Simulation summary

Task: estimate the HSE result for the (11-20) surface of K2CuIrH6 (space group P-3m1) (8.4 Å film).
Answer: electron affinity 1.91 eV

Q: What does HSE give for Li4SrBi2 (space group R-3m)?
A: The formation energy per atom is -0.78 eV atom⁻¹.